compound	system	functional	remark	result
Si(111) with a full layer of F, one on each top Si atom	etch step (*Si)3Si• + CH3Cl(g) → (*Si)3SiCl + CH3(g) (the dangling bond taking Cl from CH3Cl), periodic surface cell, 1.15 nm² in area	transition-state theory on HSE06-D3(BJ)//r2SCAN+rVV10 with a ωB97M-V cluster correction	r2SCAN+rVV10 missed its lab check on barriers; semilocal DFT tends to lower or remove radicals' barriers	log10 of the gas-surface reaction rate per open site in s⁻¹ at 1 Torr and 25 °C, gas phase as the initial state -0.9; log10 of the gas-surface reaction rate per open site in s⁻¹ at 1 Torr and 250 °C, gas phase as the initial state 0.9; log10 of the gas-surface reaction rate per open site in s⁻¹ at 1 Torr and 600 °C, gas phase as the initial state 2.0; log10(k/s⁻¹) from the adsorbed state at 25 °C 4.3; log10(k/s⁻¹) from the adsorbed state at 250 °C 7.9; log10(k/s⁻¹) from the adsorbed state at 600 °C 9.8
(101)-oriented α-cristobalite SiO2 with 4.9 single surface silanol groups per square nanometer	etch step (*O)2SiF2 + H2S(g) → (*O)SiF2(SH) + *OH (H2S breaking the Si-O back bond; once the site has reacted with 1 HF), simulation box with 1.63 nm² in-plane area	transition-state theory on HSE06-D3(BJ)//r2SCAN+rVV10 with a ωB97M-V cluster correction	r2SCAN+rVV10 missed its lab check on barriers; a higher saddle may lie on the way	log10 of the elementary-step rate per free surface site in s⁻¹ from the gas at p = 1 Torr and T = 25 °C -23.1; log10 of the elementary-step rate per free surface site in s⁻¹ from the gas at p = 1 Torr and T = 250 °C -12.5; log10 of the elementary-step rate per free surface site in s⁻¹ from the gas at p = 1 Torr and T = 600 °C -6.7; log10(k/s⁻¹) for barrier crossing from the adsorbed state at 25 °C -20.6; log10(k/s⁻¹) for barrier crossing from the adsorbed state at 250 °C -6.9; log10(k/s⁻¹) for barrier crossing from the adsorbed state at 600 °C 0.4
fluorinated anatase TiO2(101), with 10.3 F per nm²	ligand transfer F* + TiCl4 → Cl* + TiFCl3, which hands Cl to a top Ti atom (originally bonded to 4 O and 2 F), periodic surface cell, 1.16 nm² in area	transition-state theory on r2SCAN+rVV10	this method missed its lab check on barriers; a lower path may exist	log10 of the gas-surface reaction rate per open site in s⁻¹ at 1 Torr and 150 °C, gas phase as the initial state -4.4; log10 of the gas-surface reaction rate per open site in s⁻¹ at 1 Torr and 250 °C, gas phase as the initial state -3.4; log10 of the gas-surface reaction rate per open site in s⁻¹ at 1 Torr and 350 °C, gas phase as the initial state -2.7; log10(k/s⁻¹) from the adsorbed state at 150 °C 2.7; log10(k/s⁻¹) from the adsorbed state at 250 °C 4.4; log10(k/s⁻¹) from the adsorbed state at 350 °C 5.5
Cl-covered Ge(110)	reaction GeH4(g) + Cl* → GeH3* + HCl(g) (exchange with a surface group; the two bonds swap partners) at a surface Ge atom, 1.36 nm² cell	transition-state theory on ωB97M-V//r2SCAN+rVV10	not checked against measurements; includes the strain of a crowded layer	common logarithm of the barrier-crossing frequency per free site, in s⁻¹, from the gas at 1 Torr and 300 °C -19.4; common logarithm of the barrier-crossing frequency per free site, in s⁻¹, from the gas at 1 Torr and 400 °C -16.0; common logarithm of the barrier-crossing frequency per free site, in s⁻¹, from the gas at 1 Torr and 500 °C -13.6; log10(k/s⁻¹) from the adsorbed state at 300 °C -12.5; log10(k/s⁻¹) from the adsorbed state at 400 °C -9.1
bare Si(001)-2×1 surface	reaction C2H2(g) → C2H2* (addition to dangling bonds; one C atom bonds to each site) at the two atoms of one dimer (bare Ge and bare Ge), slab model with a 2.36 nm² lateral cell	transition-state theory on HSE06-D3(BJ)//r2SCAN+rVV10	r2SCAN+rVV10 missed its lab check on barriers	common logarithm of the barrier-crossing frequency per free site, in s⁻¹, from the gas at 1 Torr and 400 °C 4.9; common logarithm of the barrier-crossing frequency per free site, in s⁻¹, from the gas at 1 Torr and 600 °C 4.4; common logarithm of the barrier-crossing frequency per free site, in s⁻¹, from the gas at 1 Torr and 800 °C 4.2; common logarithm of the barrier-crossing frequency per free site, in s⁻¹, from the gas at 1 Torr and 1000 °C 4.0; log10(k/s⁻¹) from the adsorbed state at 400 °C 9.7; log10(k/s⁻¹) from the adsorbed state at 600 °C 10.2
β-Si3N4(0001), surface coverage 6.0 NH2 nm⁻² and 6.0 NH nm⁻²	reaction N-H* + SiH4 → N-SiH3* + H2 (first ligand exchange), slab model with a 1.50 nm² lateral cell	transition-state theory on RPBE//r2SCAN+rVV10	r2SCAN+rVV10 missed its lab check on barriers	common logarithm of the barrier-crossing frequency per free site, in s⁻¹, from the gas at 1 Torr and 100 °C -21.4; common logarithm of the barrier-crossing frequency per free site, in s⁻¹, from the gas at 1 Torr and 200 °C -16.4; common logarithm of the barrier-crossing frequency per free site, in s⁻¹, from the gas at 1 Torr and 300 °C -13.1; common logarithm of the barrier-crossing frequency per free site, in s⁻¹, from the gas at 1 Torr and 400 °C -10.8
clean β2(2×4) reconstruction of GaAs(001)	reaction SiH4(g) → SiH3* + H* (dissociative adsorption) at the two atoms of one dimer (bare As and bare As), upper dimer, 2.55 nm² supercell	transition-state theory on HSE06-D3(BJ)//r2SCAN+rVV10	r2SCAN+rVV10 missed its lab check on barriers; a lower path may exist	common logarithm of the barrier-crossing frequency per free site, in s⁻¹, from the gas at 1 Torr and 400 °C -9.0; common logarithm of the barrier-crossing frequency per free site, in s⁻¹, from the gas at 1 Torr and 550 °C -6.7; common logarithm of the barrier-crossing frequency per free site, in s⁻¹, from the gas at 1 Torr and 700 °C -5.1; log10(k/s⁻¹) from the adsorbed state at 400 °C -3.1; log10(k/s⁻¹) from the adsorbed state at 550 °C -0.3; log10(k/s⁻¹) from the adsorbed state at 700 °C 1.7
(0001) face of 4H-SiC with every outermost silicon atom terminated by a single OH	etch step (*C)3Si(OH) + HBr(g) → (*C)2SiBr(OH) + *CH (HBr breaking the Si-C back bond), simulation box with 0.98 nm² in-plane area	transition-state theory on rev-vdW-DF2//r2SCAN+rVV10	r2SCAN+rVV10 missed its lab check on barriers; on the hexagonally stacked one of this polytype's two terraces	log10 of the elementary-step rate per free surface site in s⁻¹ from the gas at p = 1 Torr and T = 25 °C -55.8; log10 of the elementary-step rate per free surface site in s⁻¹ from the gas at p = 1 Torr and T = 250 °C -31.0; log10 of the elementary-step rate per free surface site in s⁻¹ from the gas at p = 1 Torr and T = 600 °C -17.8; log10(k/s⁻¹) for barrier crossing from the adsorbed state at 25 °C -50.2; log10(k/s⁻¹) for barrier crossing from the adsorbed state at 250 °C -23.6; log10(k/s⁻¹) for barrier crossing from the adsorbed state at 600 °C -9.5
AlN(0001) surface with hydrogen adatoms	reaction Ga(CH3)3(g) + H* → Ga(CH3)2* + CH4(g) (exchange with a surface group; the molecule's C atom bonds to the surface group's H atom, and the rest of the molecule stays on the surface) at a surface Al atom, H adatoms at 0.75 per surface atom, 1.00 nm² cell	transition-state theory on HSE06-D3(BJ)//r2SCAN+rVV10	not checked against measurements; other bonds change too	common logarithm of the barrier-crossing frequency per free site, in s⁻¹, from the gas at 1 Torr and 1100 °C -3.3; common logarithm of the barrier-crossing frequency per free site, in s⁻¹, from the gas at 1 Torr and 1350 °C -2.6; common logarithm of the barrier-crossing frequency per free site, in s⁻¹, from the gas at 1 Torr and 1600 °C -2.1
fluorinated monoclinic HfO2(-111), with 18.3 F per nm²	etch step *HfF4 + HF(g) → *HfF4-F + H (on 1 O) (HF splitting its H-F bond), at a site where one Hf atom starts bonded to O at 1.96, O at 1.98, O at 2.22, F at 2.01, F at 2.05, F at 2.14, F at 2.34 Å, 1.31 nm² cell	transition-state theory on r2SCAN+rVV10	not checked against measurements; the surface is metastable, as it has a lower form	log10 of the gas-surface reaction rate per open site in s⁻¹ at 1 Torr and 250 °C, gas phase as the initial state -2.4; log10 of the gas-surface reaction rate per open site in s⁻¹ at 1 Torr and 600 °C, gas phase as the initial state -0.6; log10(k/s⁻¹) from the adsorbed state at 25 °C -8.3; log10(k/s⁻¹) from the adsorbed state at 250 °C 0.7; log10(k/s⁻¹) from the adsorbed state at 600 °C 5.5